triclinic C3NH5Br in P-1, freestanding sheet, 1-layer by HSE06+D3 => cleavage energy E_cl 0.2 J/m²
(100) orthorhombic SnRuLi2O6 surface in Pnn2, slab thickness = 7.4 Å by MACE-MPA-0 (machine-learned potential) => surface formation energy 0.6 J/m²